When In2Zn3 (space group R-3m) is calculated with PET-OMat-S (machine-learned potential), the ΔE_f is 0.07 eV atom⁻¹.
We ran GGA-PBE on rhombohedral double perovskite TaBiBa2O6 and found that its ΔE_f is -2.53 eV atom⁻¹.
We ran PBE+U on PtCr2O5 (space group Cmcm) and found that its ΔE_f is -1.71 eV atom⁻¹.
We ran r²SCAN on CaZnC2O6 (space group R-3) and found that its ΔE_f is -2.03 eV atom⁻¹.
When Hf5NbN6 (space group P-3m1) is calculated with MACE-MPA-0 (machine-learned potential), the ΔE_f is -1.69 eV atom⁻¹.
When NbP (space group P6_3/mmc) is calculated with GGA-PBEsol, the ΔE_f is -0.74 eV atom⁻¹.
When VBaS3 (space group P6_3/mmc) is calculated with LDA, the ΔE_f is -1.57 eV atom⁻¹.
When TiReSe4 (space group P-6m2) is calculated with revPBE (remark: doubtful: it includes the strain energy of another functional's geometry), the ΔE_f is -0.47 eV atom⁻¹.
When NiTi2TaSi4 (space group Pm) is calculated with LAK (remark: doubtful: it includes the strain energy of another functional's geometry), the ΔE_f is -0.41 eV atom⁻¹.
We ran LDA on NbTaGa6 (space group C2/m) (remark: doubtful: it includes the strain energy of another functional's geometry) and found that its ΔE_f is -0.30 eV atom⁻¹.
We ran LAK on TaTi5C4Si2 (space group P-3m1) (remark: doubtful: it includes the strain energy of another functional's geometry) and found that its ΔE_f is -0.80 eV atom⁻¹.
When BiPb (space group Pm-3m) is calculated with GGA-PBE, the ΔE_f is 0.05 eV atom⁻¹.
We ran PBE+U on NaCdVF6 (space group P-31c) and found that its ΔE_f is -2.95 eV atom⁻¹.
When Gd14Sn3As12 (space group R3) is calculated with PBE+U, the ΔE_f is -1.00 eV atom⁻¹.
We ran SCAN on MoTiCN (space group Cm) (remark: doubtful: it includes the strain energy of another functional's geometry) and found that its ΔE_f is -0.65 eV atom⁻¹.
We ran GGA-PBEsol on SnNbPb2O6 (space group P4/mmm) and found that its ΔE_f is -1.77 eV atom⁻¹.
We ran PET-OMat-S (machine-learned potential) on ordered Ta0.25Nb0.75Co2 (space group R3m) and found that its ΔE_f is -0.17 eV atom⁻¹.
We ran r2SCAN+rVV10 on Pt4Pb3Si3 (space group P-6m2) (remark: doubtful: it includes the strain energy of another functional's geometry) and found that its ΔE_f is -0.22 eV atom⁻¹.
We ran r²SCAN on Fe3ReGe8 (space group C222) (remark: doubtful: it includes the strain energy of another functional's geometry) and found that its ΔE_f is 0.13 eV atom⁻¹.
When Hf2SrCaO6 (space group Pmm2) is calculated with r²SCAN (remark: doubtful: it includes the strain energy of another functional's geometry), the ΔE_f is -3.56 eV atom⁻¹.
When ZrNi6Ge3Si3 (space group P-6m2) is calculated with PET-OMat-S (machine-learned potential), the ΔE_f is -0.43 eV atom⁻¹.
When Zn2Ca2S3Se (space group P3m1) is calculated with GGA-PBE, the ΔE_f is -1.25 eV atom⁻¹.
We ran GGA-PBEsol on AlLaSe3 (space group I-4m2) and found that its ΔE_f is -1.26 eV atom⁻¹.
When MgGeO2 (space group P4mm) is calculated with LDA (remark: doubtful: it includes the strain energy of another functional's geometry), the ΔE_f is -1.76 eV atom⁻¹.